First-principles data

Nb_ad on Al-terminated D0_22-Al3Nb(101), non-reconstructed surface, lowest-γ termination / DFT (PBEsol) (remark: the same calculation in r2SCAN missed its lab check on pure metals' adatoms; its lowest form is Nb on Al's site plus Al adatom; this ideal face wouldn't be stable in equilibrium) / migration barrier along [010]: 1.68 eV / Ea of diffusion ∥ [010], formation energy included, stoichiometric crystal at 300 °C: 2.58 eV / hopping barrier along [010] measured from the deepest metastable state on the hop path: 0.87 eV / E_saddle (along [010], relative to the unreconstructed defect): 0.72 eV